Calculated properties

Task: estimate the PET-OMAD-S (machine-learned potential) result for 2H-silicon carbide (initial structure: wurtzite).
Answer: E − E(R3m) -725.5 meV per atom